With rev-vdW-DF2, we obtain for the band of the O-H stretch of OH bonded to Hf (the highest in wavenumber of 3 such; one mode per cell) at the reacting site before the step Hf-O-H* + ZnEt2 → Hf-O-ZnEt* + C2H6 (earlier: HfCl4 binds at O-H and loses Cl as HCl, then H2O replaces the grafted group's Cl with OH, releasing HCl (three times)) on α-cristobalite SiO2(101) with a single-silanol density of 4.9 nm⁻² (simulation cell of 1.6 nm²) (remark: such values missed their lab check in r2SCAN+rVV10) a harmonic wavenumber of 3804 cm-1.